formula  symmetry  system  functional  formation energy [eV]
GaHf<sub>4</sub>N<sub>3</sub>  P6<sub>3</sub>/mmc  neutral N vacancy defect, N-rich  r2SCAN meta-GGA  3.69
Ti<sub>7</sub>W<sub>6</sub>O<sub>30</sub>  P3  neutral O vacancy defect, O-rich  r2SCAN meta-GGA  4.72
AgMg2AlSe4  I-42m  neutral Mg vacancy, Mg-rich  r2SCAN+rVV10  5.09
ScPd<sub>2</sub>Sb  Fm-3m  neutral Pd vacancy defect, Pd-rich  r2SCAN meta-GGA  0.21